Simulation summary

Q: What does DFT (LDA) give for BiSb3Te4I4 (P3m1, No. 156)?
A: The compression modulus is 27 GPa.

Task: estimate the PET-OMat-S (machine-learned potential) result for Hg2Zn3S2Te3 (R3m, No. 160) (-1% equibiaxial strain in (10-10)).
Answer: wavenumber of the lowest-lying optical phonon at the Brillouin zone centre (negative if imaginary) 13.16 cm^-1